Formula & Case & Method & Remark & Result \\
\hline
H diffusion along the coincidence interface of Cu(111) with C-terminated 3C-SiC(-1-1-1) & near-coincidence 13:9 cell, rotated through 13.9°, SiC layer under -1.4% and -1.4% in-plane strain & DFT-PBEsol & the same calculation in r2SCAN missed its lab check; an idealized interface & interstitial H migration energy along [$\bar{1}$01] 0.37 eV; interstitial H migration energy along [1$\bar{2}$1] 0.37 eV \\
H diffusion in bulk Cu & - & r²SCAN+rVV10 & the same calculation in r2SCAN missed its lab check & hopping barrier of interstitial H 0.38 eV \\